the Nb-Rh compound NbRh (space group #38) was studied in DFT (r2SCAN), where its nearest neighbours (Nb–Rh) equals 2.69 Å.
Within DFT (r2SCAN), the hafnium nickel silicide HfNi$_2$Si$_2$ (space group #139) is found to have a nearest neighbours (Ni–Si) of 2.24 Å and a nearest neighbours (Hf–Si) of 2.88 Å.
Within DFT (r2SCAN), the Mg-Ga compound MgGa$_6$ (space group #123) is found to have a nearest neighbours (Ga–Ga) of 2.72 Å and a nearest neighbours (Mg–Ga) of 2.87 Å.
Within r2SCAN+rVV10, the rubidium indium bromide RbIn$_3$Br$_6$ (space group #14) is found to have a nearest neighbours (In–Br) of 2.68 Å and a nearest neighbours (Rb–Br) of 3.35 Å.
Within DFT (r2SCAN), ordered Sr$_{0.5}$Ca$_{0.5}$In$_2$O$_4$ (space group #160) is found to have a nearest neighbours (In–O) of 2.12 Å, a nearest neighbours (Ca–O) of 2.27 Å and a nearest neighbours (Sr–O) of 2.29 Å.
InIr3Te5 (space group P2/m) was studied in DFT (r2SCAN), where its nearest neighbours (Ir–Te) equals 2.58 Å and its nearest neighbours (In–Ir) equals 2.74 Å.
Within DFT (r2SCAN), the Y-Pd-Al-Sn compound Y$_2$Pd$_4$AlSn (space group #164) is found to have a nearest neighbours (Pd–Al) of 2.66 Å, a nearest neighbours (Pd–Sn) of 2.70 Å and a nearest neighbours (Y–Pd) of 2.92 Å.
Within r2SCAN+U+rVV10, CrBF$_4$Cl (space group #12) is found to have a nearest neighbours (B–F) of 1.37 Å, a nearest neighbours (Cr–F) of 2.02 Å and a nearest neighbours (Cr–Cl) of 2.33 Å.